[GGA-PBEsol] HfPtZr2Te8, two-dimensional structure (remark: doubtful: it includes the strain energy of another functional's geometry): ΔHf = -0.60 eV atom⁻¹
[GGA-PBEsol] ordered Sn0.5Si0.5O2 (#15) (remark: doubtful): mh* (harmonic average over directions) = 1.838 mₑ
[GGA-PBE] Ga3Ge (Pm-3m): cell volume per atom = 19.2 A^3/atom
[GGA-PBEsol] nickel (#225): K0 = 227 GPa [observed: bulk modulus 180 GPa (fcc, approximate value)]
[revPBE] ScBiO2S (#107): conduction-band effective mass = 0.45 mₑ
[PET-OMAD-S (machine-learned potential)] ordered Si0.25Ge0.75O2 (#5), +2% uniaxial strain along [010]: cell volume per atom = 14.9 A^3/atom
[LDA] Na2V3S6Te (P-62m): cell volume per atom = 17.7 A^3/atom
[GGA-PBE] ordered Ba0.5Ca0.5ZrO3 (#44): ΔHf = -3.27 eV atom⁻¹
[PET-OMat-S (machine-learned potential)] Nb2GaCo3 (#194): cell volume per atom = 13.3 A^3/atom
[MACE-MPA-0 (machine-learned potential)] ordered Cd0.25Zn0.75S0.5Se0.5 (#160), -1.2% biaxial strain in the (11-20) plane: strain energy Es = 2.241 meV per atom, ⟨σ∥⟩ (tension positive) = -1.281 GPa
[SevenNet-l3i5+D3(BJ) (machine-learned potential)] alpha-arsenic (remark: without LO-TO splitting): highest-frequency Γ mode without LO–TO splitting = 235 cm-1 [observed: highest zone-centre phonon 257 cm⁻¹ (A7, A1g mode, approximate, Raman spectroscopy)]
[GGA-PBEsol] ordered In0.4Ga0.2Al0.4As (#160): theoretical band gap = 0.20 eV
[LDA] ordered Mo0.25W0.75S2 (#160), -1.5% biaxial strain in the (0001) plane: strain energy Es = 7.740 meV per atom, ⟨σ∥⟩ (tension positive) = -5.021 GPa
[SevenNet-l3i5 (machine-learned potential)] Ga5Al3As4Sb4 (Cm), +2% uniaxial strain along [100]: strain energy Es = 2.237 meV per atom, uniaxial stress (+ tensile, − compressive) = 1.342 GPa
[GGA-PBE] rock-salt stannous sulfide, -1% biaxial strain in the (001) plane: strain energy Es = 2.446 meV per atom, ⟨σ∥⟩ (tension positive) = -1.524 GPa
[PET-OMat-S (machine-learned potential)] Ba2Ge2Se3Te3 (Cm): minimum optical phonon frequency ω_min at the Γ point (imaginary modes negative) = -46.97 cm-1